Calculated properties

formula, space group, case, theory, remark, result
aqueous equilibrium [Ag(C2H4NO2)(H2O)3] + C2H4NO2⁻ ⇌ [Ag(C2H4NO2)2]⁻ + 3 H2O, -, "ligand, in any protonation state: glycinate", DLPNO-CCSD(T)/CBS//B3LYP-D4 plus ωB97M-V/SMD solvation with no outer waters, the same calculation in ωB97M-V/SMD missed its lab check; the method's mean absolute error on like measurements is 9.5 log units, log stability constant (log₁₀ K) at 25 °C 10.9
otherwise H-covered 4H-SiC(000-1) with bilayer steps, -, "reaction H(g) + CH3* → CH4(g) (abstraction by a radical) at a surface Si atom at a step's edge, a neighbouring Si bears H, 2.62 nm² cell", RPBE//r²SCAN+rVV10, r2SCAN+rVV10 missed its lab check on barriers, "forward reaction barrier from the adsorbed state 0.61 eV; ΔE_TS with reactants at infinite separation as reference 0.69 eV; reverse activation energy from the adsorbed products 2.20 eV; overall activation energy, largest rise from any state to a later one, with desorption included 0.69 eV"
zinc blende AlN with Sr on 12.5% of the cation sites and Ti on 12.5% of the cation sites, -, "stress-free, one quasi-random Al36Sr6Ti6N48 cell", r²SCAN+rVV10, -, average Bader charge per Al atom 2.48 e; average Bader charge per Ti atom 2.00 e; average Bader charge per Sr atom 1.41 e; average Bader charge per N atom -2.29 e
an O vacancy near the interface of orthorhombic Hf0.5Zr0.5O2(100) on amorphous Al2O3, -, "1.0 Å into the amorphous Al2O3 from interface 2, at a site bonded to 2 Al + 1 Zr", DFT-HSE06, one site in one model; shallow levels aren't counted; a lower structure may be missing, stable charge q for E_F at the VBM of orthorhombic Hf₀.₅Zr₀.₅O₂ 2 e; stable charge state (E_F at CBM of orthorhombic Hf₀.₅Zr₀.₅O₂) 0.00 e
Rh(PF₃)₂* fragmentation step giving Rh(PF₃)* + PF₃* on an Rh(100) slab, -, -, harmonic transition-state theory on optB88-vdW//rev-vdW-DF2, the same calculation in rev-vdW-DF2 missed its lab check on barriers; a ligand is bound by another atom than usual; an earlier saddle may be higher, "log10(k_1/s⁻¹), forward step, T = 200 °C 11.8; log10(k_1/s⁻¹), forward step, T = 300 °C 11.9; log10(k_1/s⁻¹), forward step, T = 400 °C 12.0; base-10 logarithm of the per-site reverse rate constant in s⁻¹ at 300 °C and unit coverages 10.5"
(101) surface of α-cristobalite SiO₂ with a single-silanol density of 4.9 nm⁻², -, "O atom (in CHMnO2; bonded to C; accepting an H bond from O) of the adsorbed product of the step O-Mn(EtCp)* + HCOOH → O-Mn(O2CH)* + EtCpH (earlier: Mn(EtCp)2 binds at O-H and loses EtCp as EtCpH), adsorbed at a surface density of 0.61 × 10¹⁴ per cm²", r²SCAN ΔSCF on r²SCAN+rVV10 geometries, "its lab check passed, but had no case like this; the product may have lower forms", "O 1s BE (vs. E_vac of the adsorbate-free surface, one-point calibration to experiment) 537.75 eV; ΔE_B(O 1s) relative to the substrate line -0.22 eV; initial-state term of ΔE_B(O 1s) relative to the substrate line -0.33 eV; final-state (screening) contribution to the O 1s binding energy shift from the substrate line 0.11 eV"
wurtzite GaN, P6₃mc, "germanium-nitrogen pair (Ge_Ga–Nᵢ), lowest-energy configuration for each charge state", DFT-HSE06, it may have changed its form; not checked against measurements, change in defect formation energy at -2% biaxial strain in the (001) plane for charge state 0 398 meV
pristine Mo(110), -, "C atom (bonded to 3 H and C; one of 8 alike) of intact adsorbed Ta(NtBu)(NEt2)3, adsorbed at a surface density of 0.65 × 10¹⁴ per cm²", r²SCAN ΔSCF on r²SCAN+rVV10 geometries, "not checked against measurements; the hole is probably overscreened in this small cell; a charge-transfer final state, so the main line may lie higher", "core-level C 1s binding-energy shift (relative to C bonded to 3 H and C in gaseous Ta(NtBu)(NEt2)3, a weighted mean over 9 such atoms, after adding the adsorbate-free surface's work function) 0.09 eV; final-state (screening) part of the C 1s shift (relative to C bonded to 3 H and C in gaseous Ta(NtBu)(NEt2)3, a weighted mean over 9 such atoms, after adding the adsorbate-free surface's work function) -1.68 eV"